Simulation summary

LAK on r²SCAN geometries run on amorphous In-Zn-O with In:Zn = 1:5, In atom (bonded to 5 O; 3.94 Å from the defect) at interstitial H (charge -1; as H on metal; nearest metals Zn at 1.6 Å, Zn at 1.8 Å, Zn at 2.2 Å, Zn at 3.3 Å and Zn at 3.3 Å) (remark: such values missed their lab check, which had only other elements; a learned potential made the glass; usually not the lowest form at this charge; includes a lasting rearrangement of the glass) finished: quadrupole coupling constant C_Q of ¹¹⁵In = 327 MHz
RPBE//rev-vdW-DF2 run on Al(CH3)2F(ads) → Al(CH3)F(ads) + CH3(ads) on Pt(111) (remark: a bond is so stretched that an adsorbate may be little more than its pieces; further bonds break past the saddle) finished: reaction barrier measured from the adsorbed reactant = 0.05 eV
r2SCAN meta-GGA run on amorphous In-Ga-Zn oxide (In:Ga:Zn = 1:4:1), O atom (bonded to 1 In and 2 Ga; 2.97 Å from the defect) at an O vacancy holding two H (charge +2; as one H on metal and a hydroxyl; the missing O was bonded to 2 Ga and 1 Zn; nearest metals Ga at 1.9 Å, Ga at 2.2 Å, Zn at 2.6 Å, Ga at 3.0 Å and Ga at 3.6 Å) (remark: such values missed their lab check; a learned potential made the glass) finished: ¹⁷O C_Q = 5.37 MHz, EFG tensor asymmetry = 0.47
r²SCAN+rVV10 run on initially clean rutile GeO2(110) with 3.7 O atoms per nm² each replaced by 2 Br atoms, 1.07 nm² surface cell (remark: a rebuilt layer, which a real surface needn't reach; sensitive to the slab's thickness; this coverage is unstable against its neighbours, or a lower structure was missed) finished: ⟨q_Bader⟩, added Br, CN_Ge = 1 = -0.41 e, average Br–Ge distance for added Br with 1 bonded Ge neighbours = 2.318 Å
HSE06 hybrid DFT run on extra oxygen atom in an interstitial position near the SiO2/SiC(11-20) boundary (4H polytype), on the a-SiO2 side, 1.0 Å from interface 2, bonds to Si: 2 at charge +2, 2 at charge -2 (remark: one site in one model; a metastable level; its rebonding leaves an atom further out short of a bond; this method missed its lab check) finished: fixed-geometry -1 → -2 level above the valence-band edge of 4H-SiC = 2.32 eV, E_relax after vertical transition (-1 → -2) = 0.50 eV, 1D configuration coordinate offset ΔQ, charge states -1/-2 = 1.5 amu^½ Å
r²SCAN on r²SCAN+rVV10 geometries run on bare MgO(100), F atom (bonded to Mo; one of 2 alike) of intact adsorbed MoF6, coverage 0.71 per nm² (remark: a bond of the surface opens) finished: Bader effective charge of fluorine in the ground state = -0.53 e
r²SCAN+rVV10 run on magnesium cadmium telluride Mg3CdTe4 (space group P-43m, #215), Pt(Cd), chemically ordered alloy (remark: this charge state isn't settled) finished: QTAIM charge of the Pt atom with the defect in the +1 charge state = -0.22 e, QTAIM charge of the Pt atom with the defect in the 0 charge state = -0.27 e
rev-vdW-DF2//r²SCAN+rVV10 run on initially bare WO3(001) (monoclinic phase) + 5.5 HBr/nm² adsorbed, removal of one surface atom as WO2Br2(g), 1.08 nm² surface cell (remark: not checked against measurements; an upper bound) finished: lowest-energy removal cost among the sites examined, any ligands taken off the surface = 3.97 eV